Simulation summary

According to PW91, a (101) slab of CuO (copper(II) oxide) in P4$_2$/mmc (d$_{slab}$ = 10.2 Å) has a DOS near E$_F$ (about ±0.2 eV) of 0.609 states/eV per atom. At the optB88-vdW level, a sheet of TiPBr in Pmmn (1 layer) (remark: doubtful) shows a DOS near E$_F$ (about ±0.2 eV) of 0.173 states/eV per atom. According to r2SCAN meta-GGA, Zr$_3$Hf (11$\bar{2}$0) in P$\bar{6}$m2 (d$_{slab}$ = 6.4 Å) has a DOS near E$_F$ (about ±0.2 eV) of 1.330 states/eV per atom. At the DFT (PBE) level, NiFe$_4$ in Fmmm shows a DOS near E$_F$ (about ±0.2 eV) of 0.961 states/eV per atom and a maximum local spin moment of 2.592 Bohr magnetons. According to rev-vdW-DF2, WNbSe$_4$ in Cm has a DOS near E$_F$ (about ±0.2 eV) of 0.499 states/eV per atom. At the rev-vdW-DF2 level, a nanosheet of SnTaS$_4$ in P2/m (1 monolayer) shows a DOS near E$_F$ (about ±0.2 eV) of 0.418 states/eV per atom. At the DFT (PBEsol) level, delta-titanium dihydride (110) in Fm$\bar{3}$m (d$_{slab}$ = 10.8 Å) shows a DOS near E$_F$ (about ±0.2 eV) of 0.528 states/eV per atom. According to BLYP, the (11-20) surface of CoCuSi4 in R-3m (7.7 Å film) has a DOS near E$_F$ (about ±0.2 eV) of 0.317 states/eV per atom. According to DFT (PBE), Zr$_2$HfN$_3$ (10$\bar{1}$0) in P$\bar{3}$m1 (d$_{slab}$ = 5.6 Å) has a DOS near E$_F$ (about ±0.2 eV) of 0.487 states/eV per atom. According to DFT (PBEsol), Cu$_2$Pt (100) in C2/m (d$_{slab}$ = 15.8 Å) has a DOS near E$_F$ (about ±0.2 eV) of 0.533 states/eV per atom. According to DFT (PBE), the (11-20) surface of MoP in P-6m2 (9.6 Å film) has a DOS near E$_F$ (about ±0.2 eV) of 0.899 states/eV per atom. At the DFT (PBE) level, NiCo$_2$Fe$_2$ (001) in C2/m (d$_{slab}$ = 5.5 Å) shows a DOS near E$_F$ (about ±0.2 eV) of 1.410 states/eV per atom, an electron spin polarization in an energy window around E$_F$ of -76.71 % and a maximum local spin moment of 2.870 Bohr magnetons. According to DFT (PBE), the (11-20) surface of ZrWC2 in P-6m2 (9.3 Å film) has a DOS near E$_F$ (about ±0.2 eV) of 0.535 states/eV per atom. At the DFT (PBEsol) level, NbRuAl2 in I-4m2 shows a DOS near E$_F$ (about ±0.2 eV) of 0.537 states/eV per atom, an average electron speed at the Fermi level of 3.701 10⁵ m/s, a Hill shear modulus of 56.00 GPa, a Young's modulus (Voigt–Reuss–Hill average) of 152.3 GPa, a single-crystal elastic constant C11 of 235.1 GPa and a single-crystal elastic constant C12 of 154.4 GPa. According to DFT (PBEsol), MoWGe$_2$Si$_2$ (100) in C2/m (d$_{slab}$ = 8.0 Å) has a DOS near E$_F$ (about ±0.2 eV) of 0.649 states/eV per atom. At the DFT (PBEsol) level, the (100) surface of CeNi2Ge2 in I4/mmm (4.1 Å film) (remark: doubtful) shows a DOS near E$_F$ (about ±0.2 eV) of 1.810 states/eV per atom. According to DFT (PBE), Ag$_2$SrSi$_2$ (100) in I4/mmm (d$_{slab}$ = 8.8 Å) (remark: doubtful) has a DOS near E$_F$ (about ±0.2 eV) of 0.416 states/eV per atom. According to DFT (PBEsol), B32 ZnLi (111) (d$_{slab}$ = 14.0 Å) has a DOS near E$_F$ (about ±0.2 eV) of 0.402 states/eV per atom. According to DFT (PBE), a (100) slab of PtBi$_2$ (platinum dibismuthide) in I4/mmm (d$_{slab}$ = 6.8 Å) has a DOS near E$_F$ (about ±0.2 eV) of 0.578 states/eV per atom. According to DFT (PBE), a slab model of the (10$\bar{1}$0) surface of Sc$_2$InN$_3$ (approx. thickness: 11 Å, orientation: {211} (parent cubic basis), substitution: Sb for outermost N) has a DOS near E$_F$ (about ±0.2 eV) of 0.294 states/eV per atom. At the DFT (PBE) level, AuLi$_2$Mg$_3$ (10$\bar{1}$0) in P$\bar{3}$m1 (d$_{slab}$ = 8.0 Å) shows a DOS near E$_F$ (about ±0.2 eV) of 0.410 states/eV per atom. At the r2SCAN meta-GGA level, a (10-11) film of Zr (about 10 Å thick) shows a DOS near E$_F$ (about ±0.2 eV) of 1.424 states/eV per atom. According to r2SCAN+D4, Zn$_3$Li in P6$_3$/mmc has a DOS near E$_F$ (about ±0.2 eV) of 0.231 states/eV per atom. At the DFT (PBE) level, Al$_2$CuCo in P4/mmm shows a DOS near E$_F$ (about ±0.2 eV) of 0.385 states/eV per atom, an average electron speed at the Fermi level of 5.485 10⁵ m/s, an electron spin polarization in an energy window around E$_F$ of 2.01 % and a maximum local spin moment of 0.467 Bohr magnetons. According to r2SCAN+rVV10, CaAg in Cmcm has a DOS near E$_F$ (about ±0.2 eV) of 0.552 states/eV per atom and an average electron speed at the Fermi level of 5.714 10⁵ m/s. At the DFT (PBEsol) level, Al$_2$Au$_2$Pr (100) in P4/nmm (d$_{slab}$ = 4.4 Å) (remark: doubtful) shows a DOS near E$_F$ (about ±0.2 eV) of 1.828 states/eV per atom. At the DFT (PBEsol) level, a slab model of the (010) surface of Al$_3$Cu$_2$ (approx. thickness: 9 Å, orientation: {331} (parent cubic basis), substitution: Sn for outermost Al) shows a DOS near E$_F$ (about ±0.2 eV) of 0.362 states/eV per atom. According to r2SCAN+D3(BJ), In$_5$N$_2$P$_3$ in R3m has a DOS near E$_F$ (about ±0.2 eV) of 0.073 states/eV per atom. According to DFT (PBE), MoW$_2$ (010) in Fmmm (d$_{slab}$ = 8.9 Å) has a DOS near E$_F$ (about ±0.2 eV) of 0.772 states/eV per atom. At the DFT (PBE) level, the (100) surface of HfZrCu in I4mm (7.9 Å film) shows a DOS near E$_F$ (about ±0.2 eV) of 0.978 states/eV per atom. According to DFT (PBEsol), a slab model of the (001) surface of PdCo$_2$ (slab thickness ca. 12 Å, Miller indices {110} referred to the underlying cubic lattice) has a DOS near E$_F$ (about ±0.2 eV) of 1.147 states/eV per atom, an electron spin polarization in an energy window around E$_F$ of -74.46 % and a maximum local spin moment of 1.968 Bohr magnetons. At the DFT (PBE) level, the (0001) surface of ReFe3 in P63/mmc (8.1 Å film) shows a DOS near E$_F$ (about ±0.2 eV) of 1.181 states/eV per atom, an electron spin polarization in an energy window around E$_F$ of -1.95 % and a maximum local spin moment of 1.636 Bohr magnetons.